DFT results

formula & space group & system & theory & remark & γ_surf [J m-2] \\
\hline
Ti₄BiN₂S & #187 & (11-20)-oriented surface, 8.0 Å thick layer & PET-OMAD-S (machine-learned potential) & - & 1.50 \\
PbClI & #129 & (100)-oriented surface, 14.2 Å thick layer & HISS+SOC & doubtful: it includes the strain energy of another functional's geometry & -0.03 \\
Ni₅Al₃ & #55 & (100)-oriented surface, 12.4 Å thick layer & r2SCAN & - & 2.38 \\
Ca₃AgIn₂ & #123 & (110)-oriented surface, 7.8 Å thick layer & r2SCAN & - & 0.69 \\
CaMg₅La₂ & #139 & (100)-oriented surface, 9.9 Å thick layer & PBEsol & doubtful: the cells may differ in a second way, such as a distortion that only some of them made, so their differences needn't come from the stated change & 0.77 \\
CrGeO₄ & #109 & (110)-oriented surface, 8.8 Å thick layer & PBEsol & - & 1.15 \\
TaRu3Si2 & P4/mmm & (101) surface, 11.1 Å film & PBEsol & - & 2.89 \\
CuAl₁₁ & #12 & (100)-oriented surface, 21.7 Å thick layer & PBEsol & - & 0.88 \\
ScTiAg₄ & #123 & (101)-oriented surface, 12.8 Å thick layer & r2SCAN & - & 1.61 \\
Au₈Sb & #139 & (100)-oriented surface, 8.9 Å thick layer & PBEsol & - & 1.01 \\
Si₂C & #119 & (100)-oriented surface, 9.7 Å thick layer & non-SCC DFTB (tight binding) & - & 1.55 \\
Ti3MoNi2 & P4/mmm & (110) surface, 4.4 Å film & PET-OMat-S (machine-learned potential) & - & 1.89 \\
Ga3PAs2 & C2221 & (110) surface, 5.3 Å film & PET-MAD-S 1.6 (machine-learned potential) & doubtful: the cells may differ in a second way, such as a distortion that only some of them made, so their differences needn't come from the stated change & 0.98 \\
CaAg₂TeSe₄ & #74 & (110)-oriented surface, 5.7 Å thick layer & HSE06 & doubtful: it includes the strain energy of another functional's geometry & 0.10 \\
RhCoCuAl₃ & #38 & (010)-oriented surface, 8.3 Å thick layer & LDA & doubtful: it includes the strain energy of another functional's geometry & 1.94 \\
Ta₃WMo₈ & #71 & (001)-oriented surface, 14.3 Å thick layer & BLYP & doubtful: it includes the strain energy of another functional's geometry & 2.77 \\
Cs2MgCl4 & I4/mmm & (100) surface, 12.6 Å film & r2SCAN & - & 0.22 \\
LaRuNAs & #129 & (100)-oriented surface, 4.0 Å thick layer & HSEsol & doubtful: it includes the strain energy of another functional's geometry & 1.36 \\
La₆InSn₂ & #189 & (10-10)-oriented surface, 7.5 Å thick layer & r2SCAN & - & 0.90 \\
SrMg2P2 & P-3m1 & (11-20) surface, 10.7 Å film & SevenNet-l3i5 (machine-learned potential) & - & 0.77 \\
Ti₂Pt₂InBi & #122 & (110)-oriented surface, 4.4 Å thick layer & r²SCAN+SOC & doubtful: it includes the strain energy of another functional's geometry & 1.40 \\
MnGa₂O₄ & #12 & (110)-oriented surface, 8.6 Å thick layer & r2SCAN & not the ground state & 1.04 \\
Cd4HgS3Te2 & Cm & (010) surface, 6.5 Å film & BLYP & doubtful: it includes the strain energy of another functional's geometry & 0.25 \\
HfTi₂Se & #63 & (110)-oriented surface, 9.9 Å thick layer & MACE-MPA-0 (machine-learned potential) & - & 1.53 \\